Computed values

* first transition state in the wet etching of SiGe by F⁻(aq), modeled as Si-Ge bond breaking in the Si(OH)3-Ge(GeH3)3 cluster, 3 further explicit waters, etchant at 1 mol/L, associative path; at this point: Si-F forms: ωB97M-V/SMD//B3LYP-D4 Si–Ge(leaving group) Wiberg bond index 0.83, intrinsic atomic orbital (IAO) charge on the Si center 1.61 e, partial charge on the leaving germanium from intrinsic atomic orbital analysis -0.23 e, Wiberg index for the partially formed Si-F bond 0.20
* third saddle point on the aqueous path for Si-Ge bond breaking in SiH2(GeH3)-GeH3 (cluster model for SiGe) by HF and H3O⁺, 3 further explicit waters, etchant at 1 mol/L, its parts already together, associative path; at this point: 2 H transfers: ωB97M-V/SMD//B3LYP-D4 Si–Ge(leaving group) Wiberg bond index 0.04, intrinsic atomic orbital (IAO) charge on the Si center 0.92 e, partial charge on the leaving germanium from intrinsic atomic orbital analysis -0.22 e
* second TS in the oxidation of the Si-Ge linkage of the Si(OH)F2-GeH3 SiGe cluster by H2O2 in aqueous solution, 3 further explicit waters, etchant at 1 mol/L, multistep oxidation; at this point: Ge-O forms, Si-Ge breaks, O-O breaks and H transfer: ωB97M-V/SMD//B3LYP-D4 Si–Ge(leaving group) Wiberg bond index 0.65, intrinsic atomic orbital (IAO) charge on the Si center 1.75 e, partial charge on the leaving germanium from intrinsic atomic orbital analysis 0.08 e